Simulation summary

Task: estimate the r2SCAN+rVV10 result for the reaction O-H* + [Cu(iPr-amd)]2 → O-Cu2(iPr-amd)* + HiPr-amd (first ligand exchange; iPr-amd = N,N'-diisopropylacetamidinato) on hydroxylated α-Al2O3(0001), with 15.3 bridging OH per nm² (1.37 nm² cell).
Answer: bond distance of the new Cu-O bond in the product state 1.81 Å